Simulation summary

Crystal, Space group, Case, Method, Result, measured
fluorite-type barium dibromide, -, -, PBEsol, polycrystalline shear modulus in the Voigt-Reuss-Hill approximation 10.33 GPa; Young's modulus (Voigt–Reuss–Hill average) 27.62 GPa; elastic tensor component C11 48.85 GPa; elastic tensor component C12 17.95 GPa; elastic tensor component C44 7.84 GPa, -
GaIn2NAs2, "Imm2, no. 44", -, PET-OMAD-S (machine-learned potential), polycrystalline shear modulus in the Voigt-Reuss-Hill approximation 31.95 GPa; Young's modulus (Voigt–Reuss–Hill average) 83.71 GPa; Poisson's ratio (Voigt–Reuss–Hill average) 0.310; empirical Vickers hardness estimate 4.825 GPa; vL (polycrystal) 4.398 km s⁻¹; transverse sound velocity vt of the polycrystalline aggregate 2.308 km s⁻¹, -
NiLaB2, "Amm2, no. 38", -, PET-OMat-S (machine-learned potential), polycrystalline shear modulus in the Voigt-Reuss-Hill approximation 41.23 GPa; Young's modulus (Voigt–Reuss–Hill average) 110.4 GPa; max. Γ phonon freq. (computed cell) 968.5 1/cm; Poisson's ratio (Voigt–Reuss–Hill average) 0.339; vL (polycrystal) 5.346 km s⁻¹; transverse sound velocity vt of the polycrystalline aggregate 2.638 km s⁻¹, -
TiSiC2, "P-4m2, no. 115", -, PET-OMat-S (machine-learned potential), polycrystalline shear modulus in the Voigt-Reuss-Hill approximation 48.83 GPa; Young's modulus (Voigt–Reuss–Hill average) 133.8 GPa; elastic tensor component C11 327.8 GPa; elastic tensor component C12 49.65 GPa; elastic tensor component C13 128.1 GPa; elastic tensor component C33 286.4 GPa, -
Ga2CaS3Se, "P1, no. 1", -, SevenNet-l3i5 (machine-learned potential), polycrystalline shear modulus in the Voigt-Reuss-Hill approximation 12.13 GPa; Young's modulus (Voigt–Reuss–Hill average) 31.37 GPa; Poisson's ratio (Voigt–Reuss–Hill average) 0.293; vL (polycrystal) 3.518 km s⁻¹; transverse sound velocity vt of the polycrystalline aggregate 1.905 km s⁻¹; θD from the mean sound velocity 216.0 K, -
AuSn3N, "Pm-3m, no. 221", -, PBEsol, polycrystalline shear modulus in the Voigt-Reuss-Hill approximation 10.33 GPa; Young's modulus (Voigt–Reuss–Hill average) 29.46 GPa; elastic tensor component C11 85.05 GPa; elastic tensor component C12 56.95 GPa; elastic tensor component C44 8.39 GPa; Poisson's ratio (Voigt–Reuss–Hill average) 0.426, -
Y2Sc2CSn2, "I4/mmm, no. 139", -, PBEsol, polycrystalline shear modulus in the Voigt-Reuss-Hill approximation 52.79 GPa; Young's modulus (Voigt–Reuss–Hill average) 130.3 GPa; elastic tensor component C11 182.5 GPa; elastic tensor component C12 43.43 GPa; elastic tensor component C13 29.25 GPa; elastic tensor component C33 167.7 GPa, -
TcLiRb2O4, "I-4, no. 82", -, PBEsol, polycrystalline shear modulus in the Voigt-Reuss-Hill approximation 21.24 GPa; Young's modulus (Voigt–Reuss–Hill average) 54.41 GPa; elastic tensor component C11 90.40 GPa; elastic tensor component C12 23.79 GPa; elastic tensor component C13 27.00 GPa, -
Bi4ZrHf3Y4, "C2/m, no. 12", -, PET-OMat-S (machine-learned potential), polycrystalline shear modulus in the Voigt-Reuss-Hill approximation 35.13 GPa; Young's modulus (Voigt–Reuss–Hill average) 91.36 GPa; Poisson's ratio (Voigt–Reuss–Hill average) 0.300; vL (polycrystal) 3.598 km s⁻¹; transverse sound velocity vt of the polycrystalline aggregate 1.921 km s⁻¹; θD from the mean sound velocity 214.5 K, -
AlGa5N6, "Cmmm, no. 65", -, PET-OMat-S (machine-learned potential), polycrystalline shear modulus in the Voigt-Reuss-Hill approximation 142.4 GPa; Young's modulus (Voigt–Reuss–Hill average) 349.4 GPa; Poisson's ratio (Voigt–Reuss–Hill average) 0.227; vL (polycrystal) 7.781 km s⁻¹; transverse sound velocity vt of the polycrystalline aggregate 4.624 km s⁻¹; θD from the mean sound velocity 718.4 K, -
ZrRu4Ga3, P4/mmm, -, MACE-MPA-0 (machine-learned potential), polycrystalline shear modulus in the Voigt-Reuss-Hill approximation 92.40 GPa; Young's modulus (Voigt–Reuss–Hill average) 240.1 GPa; elastic tensor component C11 302.7 GPa; elastic tensor component C12 135.6 GPa; elastic tensor component C13 140.4 GPa; elastic tensor component C33 362.3 GPa, -
SnPtO4, Fdd2, -, PET-OMAD-S (machine-learned potential), polycrystalline shear modulus in the Voigt-Reuss-Hill approximation 84.06 GPa; Young's modulus (Voigt–Reuss–Hill average) 222.5 GPa; max. Γ phonon freq. (computed cell) 750.5 1/cm; energy relative to the composition-weighted average of PtO2 and SnO2 in their Pnnm forms 35.41 meV/atom; Poisson's ratio (Voigt–Reuss–Hill average) 0.324; vL (polycrystal) 5.933 km s⁻¹, -
Cd2MgS3, "I-4m2, no. 119", -, PET-OMAD-S (machine-learned potential), polycrystalline shear modulus in the Voigt-Reuss-Hill approximation 16.86 GPa; Young's modulus (Voigt–Reuss–Hill average) 46.15 GPa; elastic tensor component C11 87.08 GPa; elastic tensor component C12 37.39 GPa; elastic tensor component C13 51.92 GPa; elastic tensor component C33 69.38 GPa, -
La2S3, R-3c, -, PBEsol, polycrystalline shear modulus in the Voigt-Reuss-Hill approximation 17.04 GPa; Young's modulus (Voigt–Reuss–Hill average) 46.55 GPa; elastic tensor component C11 99.30 GPa; elastic tensor component C12 65.70 GPa; elastic tensor component C13 43.12 GPa, -
SrLaNi2Sb2, P-3m1, -, SevenNet-l3i5 (machine-learned potential), polycrystalline shear modulus in the Voigt-Reuss-Hill approximation 28.05 GPa; Young's modulus (Voigt–Reuss–Hill average) 73.94 GPa; elastic tensor component C11 120.8 GPa; elastic tensor component C12 72.35 GPa; elastic tensor component C13 41.66 GPa; elastic tensor component C33 82.25 GPa, -
Rh5InAl4, P4/mmm, -, MACE-MPA-0 (machine-learned potential), polycrystalline shear modulus in the Voigt-Reuss-Hill approximation 88.87 GPa; Young's modulus (Voigt–Reuss–Hill average) 229.1 GPa; elastic tensor component C11 307.4 GPa; elastic tensor component C12 119.0 GPa; elastic tensor component C13 133.8 GPa; elastic tensor component C33 247.3 GPa, -
Mg2CoZn2Cd, C2/m, -, PET-OMat-S (machine-learned potential), polycrystalline shear modulus in the Voigt-Reuss-Hill approximation 37.08 GPa; Young's modulus (Voigt–Reuss–Hill average) 95.23 GPa; Poisson's ratio (Voigt–Reuss–Hill average) 0.284; vL (polycrystal) 4.623 km s⁻¹; transverse sound velocity vt of the polycrystalline aggregate 2.539 km s⁻¹; θD from the mean sound velocity 328.5 K, -
Ag2Zn5Al, I4/mmm, -, MACE-MPA-0 (machine-learned potential), polycrystalline shear modulus in the Voigt-Reuss-Hill approximation 16.26 GPa; Young's modulus (Voigt–Reuss–Hill average) 45.39 GPa; elastic tensor component C11 93.59 GPa; elastic tensor component C12 66.35 GPa; elastic tensor component C13 59.03 GPa; elastic tensor component C33 99.33 GPa, -
AlCs2Cl5, "P4/mmm, no. 123", -, PBEsol, polycrystalline shear modulus in the Voigt-Reuss-Hill approximation 8.44 GPa; Young's modulus (Voigt–Reuss–Hill average) 20.85 GPa; elastic tensor component C11 22.36 GPa; elastic tensor component C12 1.93 GPa; elastic tensor component C13 9.14 GPa, -
orthorhombic ferrous disulfide, -, at 4 gigapascals, PBEsol, polycrystalline shear modulus in the Voigt-Reuss-Hill approximation 145.6 GPa; Young's modulus (Voigt–Reuss–Hill average) 348.8 GPa; Poisson's ratio (Voigt–Reuss–Hill average) 0.198; vL (polycrystal) 8.609 km s⁻¹; transverse sound velocity vt of the polycrystalline aggregate 5.284 km s⁻¹, "FeS2 (pyrite, Pa-3) at ambient pressure: shear modulus 132.5 GPa, Young's modulus 286.8 GPa (298 K, average value), Poisson's ratio 0.15 (isotropic polycrystalline average), longitudinal speed of sound 8000 m/s (average velocity for the mineral), transverse speed of sound 5.18 km/s (isotropic polycrystalline average)"
ZnCd2BeTe4, "R3m, no. 160", -, PET-MAD-S 1.6 (machine-learned potential), polycrystalline shear modulus in the Voigt-Reuss-Hill approximation 18.91 GPa; Young's modulus (Voigt–Reuss–Hill average) 49.52 GPa; elastic tensor component C11 68.83 GPa; elastic tensor component C12 28.69 GPa; elastic tensor component C13 26.83 GPa; elastic tensor component C33 89.23 GPa, -
Pb5S3Se2, "R-3m, no. 166", -, PBEsol, polycrystalline shear modulus in the Voigt-Reuss-Hill approximation 31.75 GPa; Young's modulus (Voigt–Reuss–Hill average) 80.41 GPa; elastic tensor component C11 97.73 GPa; elastic tensor component C12 29.72 GPa; elastic tensor component C13 44.69 GPa, -
Zn3Mg3S2Te4, "P1, no. 1", -, PET-OMat-S+D3(BJ) (machine-learned potential), polycrystalline shear modulus in the Voigt-Reuss-Hill approximation 18.16 GPa; Young's modulus (Voigt–Reuss–Hill average) 48.37 GPa; max. Γ phonon freq. (computed cell) 362.8 1/cm; energy relative to the composition-weighted average of Zn3STe2 and Mg3STe2 in their Imm2 forms 32.57 meV/atom; Poisson's ratio (Voigt–Reuss–Hill average) 0.332; vL (polycrystal) 4.082 km s⁻¹, -
Al2Ag2TeSe3, "C2, no. 5", -, PET-MAD-S 1.6+D3(BJ) (machine-learned potential), polycrystalline shear modulus in the Voigt-Reuss-Hill approximation 16.31 GPa; Young's modulus (Voigt–Reuss–Hill average) 44.44 GPa; max. Γ phonon freq. (computed cell) 353.6 1/cm; energy relative to the composition-weighted average of AgAlTe2 and AgAlSe2 in their I-42d forms 9.292 meV/atom; Poisson's ratio (Voigt–Reuss–Hill average) 0.363; vL (polycrystal) 3.834 km s⁻¹, -